Computed values

1. Pd2Si (100) surface (space group P4/nmm, #129), 3.7 Å film: PBEsol N(E) within ~0.2 eV of E_F 0.357 states/eV per atom
2. GaInSb2 (space group Pmc2_1, #26): PBEsol Debye temperature Θ_D from the average sound velocity 214.2 K
3. Ge4NbTa (110) surface (space group C2/m, #12), 9.4 Å film: HSE06 work function Φ 4.78 eV
4. V3AsN (space group Cmcm): PBEsol+DMFT largest paramagnetic-state d-shell local moment at long times 0.302 μ_B, largest instantaneous d-shell moment m_inst 1.866 μ_B
5. CrF8Sc2 (110) surface (space group C2/m, #12), 10.2 Å film: HSE06 surface energy per unit area 0.59 J/m^2
6. Ag2SiTe3 (010) surface (space group Cc, #9), 19.9 Å film: HSE06 electron affinity (EA) 4.11 eV
7. Ag2In2SO3 (space group Pm), neutral Ag vacancy (next to 2 O), 32-atom cell: PBEsol calculated energy of the lowest unoccupied state relative to the highest occupied state 0.000 eV
8. Ti3IrO (space group I4/mcm), In substituting for Ir, 1 in 8: HSE06 N(E) within ~0.4 eV of E_F 0.539 states/eV per atom
9. In6NP5 (space group P3m1, #156), Si_{N} center, 1 in 4: r2SCAN (remark: doubtful: the moment doesn't fit the electron count, so bands are partly filled on this k-mesh) calculated energy of the lowest unoccupied state relative to the highest occupied state 0.000 eV
10. Nb3PdPtTa3 (space group R3, #146): mBEEF (remark: doubtful: it includes the strain energy of another functional's geometry) Ta3Nb3Pt2–Ta3Nb3Pd2 mixing energy (R32 endmembers as reference) -2.239 meV per atom
11. CaGa4O7 (space group C2/c, #15), W_{Ca} center, 1 in 4: OFR2 (remark: doubtful: the moment doesn't fit the electron count, so bands are partly filled on this k-mesh) net μ_spin per cell 3.037 μ_B, maximum local spin moment 2.231 μ_B
12. MgSi2SrZn2 (space group P-3m1, #164): MACE-MPA-0 (machine-learned potential) polycrystalline shear modulus in the Voigt-Reuss-Hill approximation 30.20 GPa, E_VRH 76.46 GPa, stiffness matrix element C11 110.2 GPa, stiffness matrix element C12 29.93 GPa, stiffness matrix element C13 37.08 GPa, stiffness matrix element C33 69.61 GPa
13. ScPd6Sn2 (space group P-62m): r2SCAN lattice constant a 7.484 Å, length of lattice vector c 3.114 Å
14. cinnabar (HgS), Mo_{Hg} center, 1 in 12: TASK (remark: doubtful: the moment doesn't fit the electron count, so bands are partly filled on this k-mesh) net μ_spin per cell 2.223 μ_B, maximum local spin moment 2.228 μ_B
15. InScTe2 (11-20) surface (space group R-3m, #166), 10.4 Å film: r2SCAN (remark: doubtful: the gap is so narrow that the bands may be crossed or inverted) calculated bandgap energy 0.13 eV
16. CrIr5V4 (space group P4/mmm, #123): PBEsol stiffness matrix element C33 440.7 GPa, stiffness matrix element C44 170.8 GPa, Poisson's ratio (Hill) 0.300, v_L (polycrystal) 5.721 km/s, transverse acoustic velocity v_T in polycrystalline form 3.056 km/s, Debye temperature Θ_D from the average sound velocity 429.0 K